Computed values

crystal; case; theory; remark; result
pristine Ru(0001); "reaction Ru(tmm)(CO)3 → Ru(tmm)(CO)2* + CO* (Ru(tmm)(CO)3 = tricarbonyl(trimethylenemethane)ruthenium) at a full inhibitor layer of trimethoxy(propyl)silane (bound by Si(nPr)(OMe)3 → SiC6H15O3* + ½ H2; 1.9 per nm²), slab cell with a surface area of 1.57 nm²"; r²SCAN+rVV10; the inhibitors move aside, over an unknown barrier; "reacting Ru-C distance at the transition state (shorter of two) 1.87 Å; reacting Ru-C distance at the transition state (longer of two) 2.68 Å; reacting Ru-Ru distance at the transition state 2.79 Å"
pristine Mo(110); "reaction Ru(tmm)(CO)3 → Ru(tmm)(CO)2* + CO* (Ru(tmm)(CO)3 = tricarbonyl(trimethylenemethane)ruthenium) at a full inhibitor layer of acetylacetone (enol) (bound by Hacac → C5H7O2* + ½ H2; 3.3 per nm²), less one molecule per cell,, slab cell with a surface area of 1.54 nm²"; r²SCAN+rVV10; -; "reacting Ru-C distance at the transition state 2.43 Å; reacting Ru-Mo distance at the transition state 2.97 Å; reacting C-Mo distance at the transition state 2.37 Å"